Computed values

compound; system; functional; remark; result
hydroxylated monoclinic HfO2(-111), with 2.3 terminal OH and 2.3 bridging OH per nm²; reaction O-H* + MoF6 → O-MoF5* + HF (with that O pulled off the surface), 1.31 nm² cell, gas at 10 Pa; transition-state theory on HSE06-D3(BJ)//r2SCAN+rVV10; "r2SCAN+rVV10 missed its lab check on sticking probabilities; a lower path may exist; includes a rearrangement of the surface; the adsorbed and transition states count from slightly different forms of the surface; the adsorbed molecule has a nearly broken bond; with estimated vibrations"; "Arrhenius activation energy E_a with the adsorbed state as initial state, T = 250 °C 0.60 eV; base-10 logarithm of the unimolecular rate constant from the adsorbed state in s⁻¹ at 250 °C 7.4"
pristine Ru(0001); "reaction Ru(tmm)(CO)3 → C7H5O3Ru* + H* (by C-H scission; Ru(tmm)(CO)3 = tricarbonyl(trimethylenemethane)ruthenium) at a full inhibitor layer of butylphosphonic acid (bound by BuPO3H2 → PC4H10O3* + ½ H2; 5.7 per nm²), less one molecule per cell,, in-plane cell area 1.57 nm²"; optB88-vdW//r2SCAN+rVV10; "not checked against measurements; the reference layer relaxed to a lower form; the top may be a constrained point on the way into the layer"; activation energy E_a referenced to the adsorbed state 2.31 eV
bare C54-TiSi2(001); "reaction MoCl5 → MoCl4* + Cl* at a full inhibitor layer of ethanol (bound by EtOH → C2H5O* + H*; 5.1 per nm²), less one molecule per cell,, 1.57 nm² cell, gas at 10 Pa"; transition-state theory on r2SCAN+rVV10; "not checked against measurements; from a constrained structure, not a true saddle; the inhibitors move aside, over an unknown barrier; the slab has a lower form; the top may be a constrained point on the way into the layer; with estimated vibrations"; "log10 of net reaction events per site per second at 250 °C, disregarding competing reactions 0.1; log10 of net reaction events per site per second at 400 °C, disregarding competing reactions 3.0; log10 of net reaction events per site per second at 550 °C, disregarding competing reactions 3.6"
pristine Cu(110); "reaction C4H9S* → C4H8 + SH* at a full inhibitor layer of butanethiol (bound by BuSH → C4H9S* + ½ H2; 5.6 per nm²), in-plane cell area 1.08 nm²"; RPBE//r2SCAN+rVV10; "r2SCAN+rVV10 missed its lab check on layers' densities and losses; other bonds change too"; activation energy barrier 1.64 eV
bare TiN(100) slab; "reaction [C6H5N]H* + Ru(EtCp)(NC4H4) → [C6H5N]Ru(NC4H4)* + EtCpH (Ru(EtCp)(NC4H4) = (ethylcyclopentadienyl)(pyrrolyl)ruthenium) at a full inhibitor layer of aniline (bound by aniline → C6H6N* + ½ H2; 4.5 per nm²), less one molecule per cell,, A = 1.78 nm², P = 10 Pa"; transition-state theory on optB88-vdW//r2SCAN+rVV10; "not checked against measurements; from a constrained structure, not a true saddle; the final products' energy is unknown; with estimated vibrations"; "log10 of net reaction events per site per second at 150 °C, disregarding competing reactions -28.1; log10 of net reaction events per site per second at 250 °C, disregarding competing reactions -22.9; log10 of net reaction events per site per second at 350 °C, disregarding competing reactions -19.3"
pristine Co(0001); "reaction CoCp(CO)2 → Co(C5H5)(CO)* + CO* (CoCp(CO)2 = dicarbonyl(cyclopentadienyl)cobalt) at a full inhibitor layer of acetylacetone (enol) (bound by Hacac → C5H7O2* + ½ H2; 2.7 per nm²), A = 1.47 nm², P = 10 Pa"; transition-state theory on optB88-vdW//r2SCAN+rVV10; "not checked against measurements; from a constrained structure, not a true saddle; the inhibitors move aside, over an unknown barrier; the top may be a constrained point on the way into the layer; with estimated vibrations"; "log10 of net reaction events per site per second at 150 °C, disregarding competing reactions -11.1; log10 of net reaction events per site per second at 250 °C, disregarding competing reactions -9.3; log10 of net reaction events per site per second at 350 °C, disregarding competing reactions -8.1"
amorphous SiO₂ with 4.1 OH per 100 Å² of surface; "reaction OH* + Si(OH)(OtBu)3 → C12H27O4Si* + H2O (Si(OH)(OtBu)3 = tris(tert-butoxy)(hydroxy)silane) at a full inhibitor layer of (dimethylamino)trimethylsilane (bound by SiMe3(NMe2) + H* → SiC3H9* + C2H7N; 2.8 per nm²), A = 1.45 nm², P = 10 Pa"; transition-state theory on rev-vdW-DF2//r2SCAN+rVV10; "not checked against measurements; one patch of a glass that a learned potential made; the slab has a lower form; with estimated vibrations"; "Arrhenius activation energy E_a with the adsorbed state as initial state, T = 250 °C 2.92 eV; base-10 logarithm of the unimolecular rate constant from the adsorbed state in s⁻¹ at 250 °C -15.6; log10 γ (γ = reaction probability per collision) at 250 °C -29.9"
pristine Mo(110); "reaction MoO2Cl2 → MoO2Cl* + Cl* at a full inhibitor layer of benzoic acid (bound by PhCOOH → C7H5O2* + ½ H2; 2.0 per nm²), less one molecule per cell,, A = 1.54 nm², P = 10 Pa"; transition-state theory on r2SCAN+rVV10; "not checked against measurements; with estimated vibrations"; log10(forward TOF / s⁻¹) at 400 °C, without the back reaction 4.2
amorphous WO3 with 4.1 OH per nm² (a model of tungsten's native oxide), carrying the product of O-H* + Ru(tmm)(CO)3 → O-Ru(CO)3(tmm·H)*; H2 adsorbed, in-plane cell area 1.46 nm²; HSE06-D3(BJ)//r2SCAN+rVV10; "not checked against measurements; one patch of a glass that a learned potential made"; molecular E_ads, negative for exothermic adsorption -0.10 eV
clean distorted cubic-phase TaN(100); "reaction Hf(NEtMe)4 → C12H31HfN4* + H* (by C-H scission, on the surface's metal atoms; Hf(NEtMe)4 = tetrakis(ethylmethylamido)hafnium), in-plane cell area 1.54 nm²"; rev-vdW-DF2//r2SCAN+rVV10; "r2SCAN+rVV10 missed its lab check on barriers; a structure isn't fully relaxed; its electronic state is in doubt; the ideal slab's distortion is peculiar to this cell"; "activation energy E_a referenced to the adsorbed state 1.11 eV; ΔE‡ relative to the separated reactants -1.99 eV"
bare a-Al₂O₃; reaction Ru(PhEt)(Et-chd) → Ru(PhEt)* + Et-chd (Ru(PhEt)(Et-chd) = (1-ethyl-1,4-cyclohexadiene)(ethylbenzene)ruthenium), in-plane cell area 1.11 nm²; rev-vdW-DF2//r2SCAN+rVV10; "r2SCAN+rVV10 missed its lab check on barriers; a higher saddle may lie on the way; a lower path may exist; crowded by its periodic images; includes a rearrangement of the surface; one patch of a glass that a learned potential made; the saddle may be that of another motion"; activation energy E_a referenced to the adsorbed state 2.01 eV
wurtzite CoO(0001) with 5.7 bridging OH per nm² (a model of cobalt's native oxide), carrying the product of MoOF4 → MoOF3* + F*; H2 adsorbed, in-plane cell area 1.40 nm²; transition-state theory on r2SCAN+rVV10; "not checked against measurements; the precursor's own reaction is doubtful"; "Arrhenius desorption activation energy of the intact molecule at 250 °C 0.00 eV; lg(A/s⁻¹) for desorption of the undissociated molecule, T = 250 °C 12.9; log10(k_des/s⁻¹) for molecular desorption at 150 °C 12.8; log10(k_des/s⁻¹) for molecular desorption at 250 °C 12.9; log10(k_des/s⁻¹) for molecular desorption at 350 °C 12.8; log10(k_des/s⁻¹) for molecular desorption at 450 °C 12.8"
hydroxylated hexagonal La2O3(0001), with 10.0 OH per nm²; reaction MoCl5 → MoCl4* + Cl*, 1.20 nm² cell; ωB97M-V//r2SCAN+rVV10; "r2SCAN+rVV10 missed its lab check on barriers; a higher saddle may lie on the way; a lower path may exist; other bonds change too; the slab has a lower form; the surface has many forms, and lower ones may exist"; ΔE‡ relative to the separated reactants -4.49 eV
pristine W(110); "reaction [C4H10Si]H* + HfCl4 → [C4H10Si]HfCl3* + HCl at a full inhibitor layer of butylsilane (bound by SiH3(nBu) → SiC4H11* + ½ H2; 4.7 per nm²), less one molecule per cell,, in-plane cell area 1.48 nm²"; r2SCAN+rVV10; "not checked against measurements; the reference layer relaxed to a lower form; the top may be a constrained point on the way into the layer"; ΔE‡ relative to the separated reactants -0.09 eV
amorphous MoO₃ slab with a surface OH density of 4.1 per nm², modeling the native oxide on molybdenum; "reaction [C5H4N]H* + HfCl4 → [C5H4N]HfCl3* + HCl at a full inhibitor layer of pyridine (bound by pyridine → C5H4N* + H*; 2.0 per nm²), A = 1.46 nm², P = 10 Pa"; transition-state theory on rev-vdW-DF2//r2SCAN+rVV10; "not checked against measurements; from a constrained structure, not a true saddle; its electronic state is in doubt; one patch of a glass that a learned potential made; with estimated vibrations"; base-10 logarithm of the unimolecular rate constant from the adsorbed state in s⁻¹ at 250 °C -5.2
pristine Ir(111); "bis(ethylcyclopentadienyl)ruthenium adsorbed on a full inhibitor layer of aniline (bound by aniline → aniline*; 1.3 per nm²), A = 1.59 nm², P = 10 Pa"; transition-state theory on r2SCAN+rVV10; "not checked against measurements; with estimated vibrations"; log10 of the fractional coverage of physisorbed or chemisorbed intact molecules in equilibrium with the gas at 250 °C, not counting reactions -1.9